Computed values

formula, symmetry, experiment, method, remark, result
Ba₃Ta₆Si₄O₂₆, P6̄2m, -, HSE06, -, high-frequency relative permittivity 3.62; n 1.90; optical anisotropy Δn 0.120; reflectance in the transparent region below the gap 0.097; electronic polarizability volume 60.8 Å³ per formula unit
sodium sulfocyanate (NaSCN), Pnma, -, r2SCAN, -, high-frequency relative permittivity 2.66; ionic part of the relative permittivity 2.08; n 1.63; optical anisotropy Δn 0.245; reflectance in the transparent region below the gap 0.058; electronic polarizability volume 6.41 Å³ per formula unit
horváthite-(Y) (NaY(CO₃)F₂), -, "refractive index = 1.457 (at 589 nm, least principal value)", HSE06, -, high-frequency relative permittivity 2.37; n 1.54; optical anisotropy Δn 0.168; reflectance in the transparent region below the gap 0.045; electronic polarizability volume 7.52 Å³ per formula unit
BaCuInF₇, C2/c, -, HSE06, -, high-frequency relative permittivity 2.34; n 1.53; optical anisotropy Δn 0.064; reflectance in the transparent region below the gap 0.044; electronic polarizability volume 10.5 Å³ per formula unit
β-silver aluminium oxide, -, -, r2SCAN, -, high-frequency relative permittivity 3.85; ionic part of the relative permittivity 4.99; n 1.96; optical anisotropy Δn 0.016; reflectance in the transparent region below the gap 0.106; electronic polarizability volume 5.93 Å³ per formula unit
NaEr(SO₄)₂, P2₁/m, -, HSE06, -, high-frequency relative permittivity 2.52; n 1.59; optical anisotropy Δn 0.059; reflectance in the transparent region below the gap 0.052; electronic polarizability volume 12.1 Å³ per formula unit
Hf2MoO6, P-1, -, HSE06, -, high-frequency relative permittivity 5.36; n 2.32; optical anisotropy Δn 0.352; reflectance in the transparent region below the gap 0.157; electronic polarizability volume 14.2 Å³ per formula unit
Ca₄Bi₂O₉, P3̄c1, -, r2SCAN, -, high-frequency relative permittivity 4.05; ionic part of the relative permittivity 7.01; n 2.01; optical anisotropy Δn 0.032; reflectance in the transparent region below the gap 0.113; electronic polarizability volume 26.1 Å³ per formula unit
LaAgNb₂O₇, I4̄m2, -, HSE06, -, high-frequency relative permittivity 4.28; n 2.07; optical anisotropy Δn 0.014; reflectance in the transparent region below the gap 0.121; electronic polarizability volume 20.2 Å³ per formula unit
magnesium boronitride (Mg₃BN₃), P4/mmm, -, HSE06, -, high-frequency relative permittivity 4.37; n 2.09; optical anisotropy Δn 0.199; reflectance in the transparent region below the gap 0.124; electronic polarizability volume 9.42 Å³ per formula unit
Ti₂O(PO₄)₂·2H₂O, P1̄, -, HSE06, -, high-frequency relative permittivity 3.12; n 1.77; optical anisotropy Δn 0.052; reflectance in the transparent region below the gap 0.077; electronic polarizability volume 20.8 Å³ per formula unit
CuIrF₆, P1̄, -, PBEsol+U, -, high-frequency relative permittivity 3.66; ionic part of the relative permittivity 2.76; n 1.91; optical anisotropy Δn 0.197; reflectance in the transparent region below the gap 0.098; electronic polarizability volume 11.2 Å³ per formula unit
Mg₂Cd₂Te₃Se, C2, -, HSE06, -, high-frequency relative permittivity 5.71; n 2.39; optical anisotropy Δn 0.005; reflectance in the transparent region below the gap 0.168; electronic polarizability volume 37.5 Å³ per formula unit
rhenium oxide tetrafluoride (ReOF₄), C2/c, -, HSE06, -, high-frequency relative permittivity 2.40; n 1.55; optical anisotropy Δn 0.052; reflectance in the transparent region below the gap 0.046; electronic polarizability volume 6.22 Å³ per formula unit
K₂Fe(SO₄)₂·2H₂O, P1̄, -, HSE06, -, high-frequency relative permittivity 2.34; n 1.53; optical anisotropy Δn 0.071; reflectance in the transparent region below the gap 0.044; electronic polarizability volume 16.5 Å³ per formula unit
Cs₃CoCl₅, I4/mcm, -, HSE06, -, high-frequency relative permittivity 2.62; n 1.62; optical anisotropy Δn 0.005; reflectance in the transparent region below the gap 0.056; electronic polarizability volume 25.0 Å³ per formula unit
Y₄CoCr₃O₁₂, P1̄, -, r2SCAN+U and HSE06, -, high-frequency relative permittivity 4.82; ionic part of the relative permittivity 10.6; n 2.20; optical anisotropy Δn 0.036; reflectance in the transparent region below the gap 0.140; electronic polarizability volume 28.9 Å³ per formula unit
Ba₂MnV₂O₈(OH), P2₁/m, -, r2SCAN+U and HSE06, has imaginary modes, "high-frequency relative permittivity 3.72; n 1.93; optical anisotropy Δn 0.089; reflectance in the transparent region below the gap 0.100; electronic polarizability volume 23.3 Å³ per formula unit; ωLO,max 3067 1/cm"
Cu₂MgSiSe₂S₂, C2, -, r2SCAN, -, high-frequency relative permittivity 6.59; ionic part of the relative permittivity 2.18; n 2.57; optical anisotropy Δn 0.113; reflectance in the transparent region below the gap 0.193; electronic polarizability volume 25.1 Å³ per formula unit
Pd(SO₄)₂, C2/m, -, r2SCAN and r2SCAN+rVV10, -, high-frequency relative permittivity 4.12; ionic part of the relative permittivity 2.63; n 2.03; optical anisotropy Δn 0.936; reflectance in the transparent region below the gap 0.116; electronic polarizability volume 17.1 Å³ per formula unit
Ag₂CoScF₇, Imma, -, r2SCAN+U and HSE06, has imaginary modes, "high-frequency relative permittivity 2.46; n 1.57; optical anisotropy Δn 0.021; reflectance in the transparent region below the gap 0.049; electronic polarizability volume 12.0 Å³ per formula unit; ωLO,max 594 1/cm"
caesium guanidinate (CH₄CsN₃), Pnma, -, HSE06, -, high-frequency relative permittivity 2.95; n 1.72; optical anisotropy Δn 0.107; reflectance in the transparent region below the gap 0.070; electronic polarizability volume 9.21 Å³ per formula unit
Li₁₃P₄N₁₀Br₃, Fm3̄m, -, HSE06, -, high-frequency relative permittivity 3.54; n 1.88; optical anisotropy Δn 0.000; reflectance in the transparent region below the gap 0.094; electronic polarizability volume 37.5 Å³ per formula unit
BaTaV₂O₈, P1, -, HSE06, -, high-frequency relative permittivity 3.85; n 1.96; optical anisotropy Δn 0.102; reflectance in the transparent region below the gap 0.106; electronic polarizability volume 22.8 Å³ per formula unit
double perovskite Ba₂CoReO₆, -, -, HSE06, -, high-frequency relative permittivity 5.50; n 2.35; optical anisotropy Δn 0.000; reflectance in the transparent region below the gap 0.162; electronic polarizability volume 19.0 Å³ per formula unit
AgAuF₅, P1̄, -, HSE06, -, high-frequency relative permittivity 3.48; n 1.86; optical anisotropy Δn 0.595; reflectance in the transparent region below the gap 0.091; electronic polarizability volume 11.6 Å³ per formula unit
Rb2TiO3, Cmce, -, r2SCAN, -, high-frequency relative permittivity 2.85; ionic part of the relative permittivity 4.90; n 1.69; optical anisotropy Δn 0.026; reflectance in the transparent region below the gap 0.065; electronic polarizability volume 10.9 Å³ per formula unit
AgZnF₅, P1̄, -, HSE06, -, high-frequency relative permittivity 3.41; n 1.85; optical anisotropy Δn 0.491; reflectance in the transparent region below the gap 0.088; electronic polarizability volume 10.1 Å³ per formula unit
LaZnFeSnO₆, Pc, -, r2SCAN+U and HSE06, -, high-frequency relative permittivity 4.48; ionic part of the relative permittivity 14.2; n 2.12; optical anisotropy Δn 0.046; reflectance in the transparent region below the gap 0.129; electronic polarizability volume 15.8 Å³ per formula unit
CuInGeSe₄, I4̄, -, r2SCAN and r2SCAN+rVV10, -, high-frequency relative permittivity 8.48; ionic part of the relative permittivity 2.59; n 2.91; optical anisotropy Δn 0.051; reflectance in the transparent region below the gap 0.239; electronic polarizability volume 30.0 Å³ per formula unit
strontium scandate (SrSc₂O₄), Cmcm, -, r2SCAN, -, high-frequency relative permittivity 4.20; ionic part of the relative permittivity 16.6; n 2.05; optical anisotropy Δn 0.045; reflectance in the transparent region below the gap 0.119; electronic polarizability volume 10.8 Å³ per formula unit
Ba4SnS5, I4, -, r2SCAN and r2SCAN+rVV10, has imaginary modes, "high-frequency relative permittivity 5.29; n 2.30; optical anisotropy Δn 0.051; reflectance in the transparent region below the gap 0.155; electronic polarizability volume 44.0 Å³ per formula unit; ωLO,max 285 1/cm"